Compound & Symmetry & Functional & ΔHf [eV per atom] \\
\hline
trigonal RbCdIrCl6 & P312, trigonal & LDA & -1.2 \\
Hf2ZrRuN4 & P-6m2 & r²SCAN & -1.1 \\
orthorhombic HfNi5 & Cmmm, orthorhombic & SevenNet-0 (machine-learned potential) & -0.3 \\
tetragonal Sn3Ge2C & I-4m2, tetragonal & PBEsol & 0.5 \\
rhombohedral Y2InSe & R-3m, rhombohedral & MS-PBEl & -1.2 \\
trigonal Co2Ge2Si & P-3m1, trigonal & r2SCAN-L & -0.1 \\
Cu2InAlTe4 & I-4 & HSE06 & -0.5 \\
Mo2IrNi & Pmmm & r2SCAN+rVV10 & -0.1 \\